DFT results

| crystal | symmetry | case | method | remark | result |
|---|---|---|---|---|---|
| trigonal Rb$_2$LiFeF$_6$ | P$\bar{3}$m1, No. 164 | - | DFT (PBE) | - | incompressibility 23 GPa |
| In4AlGaAs6 | Cm | (010) surface, 18.9 Å film | DFT (PBEsol) | - | surface formation energy 0.58 J/m2 |
| trigonal NbMoSSe$_3$ | P3m1, No. 156 | - | r²SCAN+D3(BJ) | doubtful | DOS near E$_F$ (about ±0.4 eV) 0.359 states/eV per atom |
| (010) orthorhombic ZrTiNiSi$_3$ surface | Amm2, No. 38 | film thickness 5.6 Å | r2SCAN meta-GGA | doubtful: it includes the strain energy of another functional's geometry | surface formation energy 1.91 J/m2 |